Within r²SCAN, half-Heusler BiCoHf is found to have a mean atomic volume of 19.3 Å3/atom.

Within LDA, GaSiGe2 (P1) (P1 order with 50% unlike pairs) is found to have a mean atomic volume of 17.1 Å3/atom.

Al2WTaN4 (P3m1, trigonal) was studied in GGA-PBE, where its electronic density of states near the Fermi level (within about 0.4 eV) equals 0.518 states/eV per atom.

A 2D slab of CoCl2 (cobalt chloride) (+2% uniaxial strain along a shortest lattice vector) was studied in r²SCAN, where its magnetization M equals 1.00 μB per atom.